- N diffusion along the coincidence interface of Cu(111) with Ta-terminated trigonal Ta2N(0001), 13:9 lattice match, 13.9° rotation, strains of -1.2% and -1.2% in Ta2N: DFT (r2SCAN) (remark: this method missed its lab check; an idealized interface; some host atoms leave their sites in the lowest form) energy of interstitial N above the most favourable N configuration there 0.00 eV
- N diffusion along the coincidence interface of Ru(0001) with Al-terminated α-Al2O3(0001), 3:1 lattice match, 30° rotation, strains of -1.6% and -1.6% in Al2O3: DFT (PBEsol) (remark: the same calculation in r2SCAN missed its lab check; an idealized interface; some host atoms leave their sites in the lowest form; the cell's two interfaces act on each other across the thin layer) energy of interstitial N above the most favourable N configuration there 0.00 eV